Computed values

HSE06 ΔSCF on r2SCAN+rVV10 geometries predicts that a C atom (in C12H14Hf; bonded to H, 2 C and Hf; one of 8 alike) of the adsorbed product of the step O-Hf(MeCp)2(OMe)* + H → O-Hf(MeCp)2* + MeOH (earlier: Hf(MeCp)2Me(OMe) binds at O-H and loses Me as CH4) on α-cristobalite SiO2(101) with 4.9 Q³ silanols/nm² (coverage 0.61 per nm²) (remark: not checked against measurements; the product may have lower forms) has a core-level C 1s binding-energy shift (relative to C bonded to H, 2 C and Hf in gaseous Hf(MeCp)2Me(OMe), 1.42, 1.42 and 2.50 Å from its heavy neighbours) of -0.13 eV. HSE06 ΔSCF on r2SCAN+rVV10 geometries predicts that a C atom (in C7H6O; bonded to 3 C) of reacted benzaldehyde (inserted into a surface Si-Si bond) on (OH + H)/Si(100)-(2×1) (one pair per dimer, all OH on one side of the row) (coverage 0.85 per nm²) (remark: not checked against measurements; other products may be lower) has a core-level C 1s binding-energy shift (relative to C bonded to 3 C in gaseous benzaldehyde) of -1.67 eV. r2SCAN ΔSCF on r2SCAN+rVV10 geometries predicts that a C atom (bonded to 3 H and Al) of intact adsorbed AlMeCl2 on hydroxylated α-Al2O3(0001), with 15.3 bridging OH per nm² (coverage 0.73 per nm²) (remark: not checked against measurements) has a core-level C 1s binding-energy shift (relative to C bonded to 3 H and Al in gaseous AlMeCl2) of -2.60 eV, an initial-state part of the C 1s shift (relative to C bonded to 3 H and Al in gaseous AlMeCl2) of -1.69 eV and a final-state (screening) part of the C 1s shift (relative to C bonded to 3 H and Al in gaseous AlMeCl2) of -0.91 eV. r2SCAN ΔSCF on r2SCAN+rVV10 geometries predicts that a C atom (in CH5InN; bonded to 3 H and In) of the adsorbed product of the step N-InMe2* + NH3 → N-InMe(NH2)* + CH4 (earlier: InMe3 binds at N-H and loses Me as CH4) on β-Si3N4(0001) termination carrying 6.0 NH2 + 6.0 NH per nm² (coverage 0.67 per nm²) (remark: not checked against measurements; the product may have lower forms) has a C 1s core-level shift relative to C bonded to 3 H and In in gas-phase InMe3 of -1.62 eV, an initial-state part of the C 1s shift (relative to C bonded to 3 H and In in gaseous InMe3) of -0.60 eV and a final-state (screening) part of the C 1s shift (relative to C bonded to 3 H and In in gaseous InMe3) of -1.02 eV. RPBE ΔSCF on r2SCAN+rVV10 geometries gives a C atom (bonded to 3 H and C; one of 2 alike) of intact adsorbed acetone on Ru(0001), with a quarter layer of O in hcp hollows (2×2) (coverage 0.99 per nm²) (remark: not checked against measurements) a core-level C 1s binding-energy shift (relative to C bonded to 3 H and C in gaseous acetone, after adding the adsorbate-free surface's work function) of -1.09 eV. RPBE ΔSCF on r2SCAN+rVV10 geometries predicts that a C atom (in CH3; bonded to 3 H, and to O of the surface) of reacted SiMe3(NMe2) (split into C4H12NSi (on Ir and O) and CH3 (on O)) on Ir(111)-(2×2)-O (θ = 1/4, fcc sites) (coverage 0.98 per nm²) (remark: not checked against measurements; other products may be lower) has a C 1s binding energy plus the adsorbate-free surface's work function, minus the 1s binding energy of C bonded to 3 H and one Si in gas-phase Me3SiNMe2 of 1.92 eV. RPBE ΔSCF on r2SCAN+rVV10 geometries gives a C atom (in C4H12NSi; bonded to 3 H and Si; C-Si 1.90 Å) of reacted SiMe3(NMe2) (split into C4H12NSi (on Mo) and CH3 (on Mo)) on pristine Mo(110) (coverage 0.89 per nm²) (remark: not checked against measurements; other products may be lower) a C 1s binding energy plus the adsorbate-free surface's work function, minus the 1s binding energy of C bonded to 3 H and one Si in gas-phase Me3SiNMe2 of -0.94 eV. PBEsol ΔSCF on r2SCAN+rVV10 geometries gives a C atom (bonded to 2 H, N and C; one of 4 alike) of intact adsorbed Hf(NEtMe)4 on hydroxylated monoclinic HfO2(-111), with 2.3 terminal OH and 2.3 bridging OH per nm² (coverage 0.76 per nm²) (remark: not checked against measurements) a C 1s chemical shift referenced to the carbon atom bonded to 2 H, N and C in the free tetrakis(ethylmethylamido)hafnium molecule of -0.58 eV.